Calculated properties

La4Sc [I4/mmm], (101) surface, 10.7 Å film by rMS-RPBEl -> density of states within about 0.2 eV of the Fermi level 1.648 states/eV per atom
SrMg2Y [P4/mmm], (110) surface, 11.1 Å film by PBEsol -> density of states within about 0.2 eV of the Fermi level 1.037 states/eV per atom
Ta5 Te2 [I4/mmm], nanosheet, 1-layer by HSE12s -> density of states within about 0.2 eV of the Fermi level 0.475 states/eV per atom
Ta2RuPt [C2/m], (001) surface, 14.5 Å film by r2SCAN -> density of states within about 0.2 eV of the Fermi level 0.766 states/eV per atom
Au2 Ca2 La1 [P4/mbm] by r2SCAN+SOC (remark: doubtful) -> density of states within about 0.2 eV of the Fermi level 0.651 states/eV per atom
Y3PtIn3Sn2 [P-62m], (10-10) surface, 6.5 Å film by HSE06 -> density of states within about 0.2 eV of the Fermi level 0.335 states/eV per atom
Pd1 Sn1 Zr1 [Pnma], (010)-oriented surface, 6.8 Å thin film by PBEsol -> density of states within about 0.2 eV of the Fermi level 0.959 states/eV per atom
Ga1 Ni2 P1 [P2$_{1}$/c], (010)-oriented surface, 8.4 Å thin film by HSE06 -> density of states within about 0.2 eV of the Fermi level 0.375 states/eV per atom
Pt1 Se1 Te1 [C2/m], (010)-oriented surface, 8.0 Å thin film by mBEEF -> density of states within about 0.2 eV of the Fermi level 0.601 states/eV per atom
Au3 Cu2 Pd3 [Immm] by r2SCAN -> density of states within about 0.2 eV of the Fermi level 0.266 states/eV per atom
SrPtZn, (10-10) film, about 12 Å thick (on the ordered crystal's own axes), with Ca for the outermost Sr by r2SCAN (remark: doubtful) -> density of states within about 0.2 eV of the Fermi level 0.308 states/eV per atom
Au4 Y1 [C2/m], (110)-oriented surface, 10.6 Å thin film by r2SCAN -> density of states within about 0.2 eV of the Fermi level 0.347 states/eV per atom
Ag3 Pt1 [R$\bar{3}$m] by r2SCAN+SOC -> density of states within about 0.2 eV of the Fermi level 0.334 states/eV per atom, mean Fermi velocity 9.476 10⁵ m/s
Au4 Cu1 Ga1 [Cmmm], (010)-oriented surface, 10.9 Å thin film by vdW-DF3-opt2 -> density of states within about 0.2 eV of the Fermi level 0.324 states/eV per atom
NiBiTe [P3m1], (11-20) surface, 8.0 Å film by LDA (remark: doubtful) -> density of states within about 0.2 eV of the Fermi level 0.430 states/eV per atom
Ga3 Mn1 Ni2 [P4/mmm], (101)-oriented surface, 10.5 Å thin film by PBEsol -> density of states within about 0.2 eV of the Fermi level 0.538 states/eV per atom, spin polarisation near the Fermi level -5.40 %, largest spin moment on one atom 2.395 μB
Nb1 Sn1 Y1 [P4/nmm] by HSE06 -> density of states within about 0.2 eV of the Fermi level 0.817 states/eV per atom
Ag7 Cu1 [Cmmm], (100)-oriented surface, 7.8 Å thin film by optPBE-vdW -> density of states within about 0.2 eV of the Fermi level 0.271 states/eV per atom
Mo1 Ta3 [P2$_{1}$/m], (010)-oriented surface, 4.6 Å thin film by r2SCAN+D3(BJ)+SOC -> density of states within about 0.2 eV of the Fermi level 1.184 states/eV per atom
Au5 Sn4 [I4/m], (110)-oriented surface, 14.4 Å thin film by WC -> density of states within about 0.2 eV of the Fermi level 0.412 states/eV per atom
Al5 Ni1 [P$\bar{3}$m1], (10$\bar{1}$0)-oriented surface, 4.9 Å thin film by HSE06 (remark: doubtful) -> density of states within about 0.2 eV of the Fermi level 0.380 states/eV per atom
Al4 Rh1 Ru3 [I4/mmm] by LDA -> density of states within about 0.2 eV of the Fermi level 0.577 states/eV per atom
C3 Nb1 Ti2 [P$\bar{3}$m1], (10$\bar{1}$0)-oriented surface, 10.7 Å thin film by HSE12 -> density of states within about 0.2 eV of the Fermi level 0.147 states/eV per atom
Cu1 Ni1 Zr2 [P2$_{1}$/m], (100)-oriented surface, 9.9 Å thin film by PBEsol -> density of states within about 0.2 eV of the Fermi level 1.034 states/eV per atom